cubic Co2O3 [#206] by PBEsol -> G_H 122.5 GPa, modulus of elasticity (Hill average) 317.6 GPa, C11 407.1 GPa, C12 186.1 GPa, C44 131.2 GPa
MnCo7 [P-6m2] by MEAM (force field) -> G_H 77.81 GPa, modulus of elasticity (Hill average) 205.7 GPa, C11 306.6 GPa, C12 144.7 GPa, C13 128.2 GPa, C33 318.9 GPa
monoclinic Ag2CdGeS3Se [#8] by PET-OMat-S (machine-learned potential) -> G_H 16.09 GPa, modulus of elasticity (Hill average) 43.68 GPa, ν_H 0.357, longitudinal sound speed in the polycrystalline material 3.851 km s⁻¹, transverse sound velocity v_t of the polycrystalline aggregate 1.815 km s⁻¹, Θ_D (elastic) 209.4 K
BaAl4Se7 [C2/c] by MACE-MPA-0 (machine-learned potential) -> G_H 14.07 GPa, modulus of elasticity (Hill average) 36.74 GPa, ν_H 0.306, longitudinal sound speed in the polycrystalline material 3.668 km s⁻¹, transverse sound velocity v_t of the polycrystalline aggregate 1.940 km s⁻¹, Θ_D (elastic) 208.9 K
tetragonal SbICl6 [#113] by SevenNet-l3i5+D3(BJ) (machine-learned potential) -> G_H 2.19 GPa, modulus of elasticity (Hill average) 5.98 GPa, C11 8.18 GPa, C12 5.23 GPa, C13 6.12 GPa, C33 18.97 GPa
monoclinic Cu2CdSiS2Se2 [#5] by PET-MAD-S 1.6 (machine-learned potential) -> G_H 25.11 GPa, modulus of elasticity (Hill average) 67.16 GPa, ν_H 0.337, longitudinal sound speed in the polycrystalline material 4.560 km s⁻¹, transverse sound velocity v_t of the polycrystalline aggregate 2.260 km s⁻¹, Θ_D (elastic) 275.1 K
tetragonal Ta7Ni [#139] by PET-OMat-S (machine-learned potential) -> G_H 46.19 GPa, modulus of elasticity (Hill average) 128.3 GPa, C11 256.7 GPa, C12 161.0 GPa, C13 160.3 GPa, C33 245.7 GPa
tetragonal Pd4Cd3Al [#139] by MACE-MPA-0 (machine-learned potential) -> G_H 33.15 GPa, modulus of elasticity (Hill average) 90.41 GPa, C11 152.1 GPa, C12 69.59 GPa, C13 105.9 GPa, C33 130.2 GPa
orthorhombic Pd2AgSn [#47] by PET-MAD-S 1.6 (machine-learned potential) -> G_H 34.44 GPa, modulus of elasticity (Hill average) 93.85 GPa, ν_H 0.362, longitudinal sound speed in the polycrystalline material 3.846 km s⁻¹, transverse sound velocity v_t of the polycrystalline aggregate 1.787 km s⁻¹, Θ_D (elastic) 233.4 K
Cu2InSeS2 [Cc] by PET-OMAD-S (machine-learned potential) -> G_H 18.38 GPa, modulus of elasticity (Hill average) 50.93 GPa, ν_H 0.385, longitudinal sound speed in the polycrystalline material 4.338 km s⁻¹, transverse sound velocity v_t of the polycrystalline aggregate 1.873 km s⁻¹, Θ_D (elastic) 230.8 K
orthorhombic K2PdF3Br [#38] by PBEsol -> G_H 10.41 GPa, modulus of elasticity (Hill average) 27.05 GPa, ν_H 0.299, longitudinal sound speed in the polycrystalline material 3.083 km s⁻¹, transverse sound velocity v_t of the polycrystalline aggregate 1.650 km s⁻¹
PdNi2AuIn2 [Cmmm] by PET-OMat-S (machine-learned potential) -> G_H 34.78 GPa, modulus of elasticity (Hill average) 93.99 GPa, ν_H 0.351, longitudinal sound speed in the polycrystalline material 3.930 km s⁻¹, transverse sound velocity v_t of the polycrystalline aggregate 1.881 km s⁻¹, Θ_D (elastic) 238.9 K
tetragonal CaPb4S5 [#87] by PET-OMat-S (machine-learned potential) -> G_H 28.23 GPa, modulus of elasticity (Hill average) 71.94 GPa, C11 110.5 GPa, C12 30.01 GPa, C13 17.73 GPa, C33 126.1 GPa
tetragonal MgPb4S3Se2 [#139] by PBEsol -> G_H 24.82 GPa, modulus of elasticity (Hill average) 64.24 GPa, C11 92.03 GPa, C12 52.35 GPa, C13 14.16 GPa
tetragonal In5P2As3 [#119] by PBEsol -> G_H 28.25 GPa, modulus of elasticity (Hill average) 73.17 GPa, C11 103.4 GPa, C12 28.11 GPa, C13 47.13 GPa, C33 83.55 GPa
orthorhombic TiRuCoAl [#47] by HSE06 -> G_H 148.8 GPa, modulus of elasticity (Hill average) 364.7 GPa, ν_H 0.226, longitudinal sound speed in the polycrystalline material 7.439 km s⁻¹, transverse sound velocity v_t of the polycrystalline aggregate 4.427 km s⁻¹, Θ_D (elastic) 623.1 K
NaAg2InCl6 [R3] by r²SCAN -> G_H 9.40 GPa, modulus of elasticity (Hill average) 25.82 GPa, C11 51.57 GPa, C12 33.00 GPa, C13 26.48 GPa
hexagonal Ti6FeGa2 [#189] by MACE-MPA-0 (machine-learned potential) -> G_H 48.43 GPa, modulus of elasticity (Hill average) 126.8 GPa, C11 173.5 GPa, C12 80.75 GPa, C13 87.28 GPa, C33 140.2 GPa
tetragonal LiAgScAlS4 [#82], same cell size and shape as LiAgAlGaS4 by r²SCAN -> G_H 12.63 GPa, modulus of elasticity (Hill average) 35.59 GPa, C11 80.85 GPa, C12 62.84 GPa, C13 60.44 GPa
CsNa2Bi [R-3m] by PET-OMat-S (machine-learned potential) -> G_H 6.36 GPa, modulus of elasticity (Hill average) 15.34 GPa, C11 32.37 GPa, C12 8.95 GPa, C13 0.78 GPa, C33 9.52 GPa
tetragonal TaTiCoIn [#99] by PET-OMat-S (machine-learned potential) -> G_H 57.98 GPa, modulus of elasticity (Hill average) 151.8 GPa, C11 223.3 GPa, C12 96.09 GPa, C13 83.02 GPa, C33 221.5 GPa
monoclinic Cs2Ge2Se5 [#14] by MACE-MPA-0 (machine-learned potential) -> G_H 2.76 GPa, modulus of elasticity (Hill average) 7.51 GPa, ν_H 0.361, longitudinal sound speed in the polycrystalline material 1.844 km s⁻¹, transverse sound velocity v_t of the polycrystalline aggregate 0.860 km s⁻¹, Θ_D (elastic) 84.37 K
Pd3Cd [Pm-3m], on the lattice of Pd3In by PET-MAD-S 1.6 (machine-learned potential) -> G_H 33.24 GPa, modulus of elasticity (Hill average) 92.14 GPa, C11 156.0 GPa, C12 123.6 GPa, C44 53.59 GPa, ν_H 0.386
tetragonal PtPd6Ag [#123] by PET-OMat-S (machine-learned potential) -> G_H 40.18 GPa, modulus of elasticity (Hill average) 111.4 GPa, C11 185.8 GPa, C12 153.6 GPa, C13 149.8 GPa, C33 194.0 GPa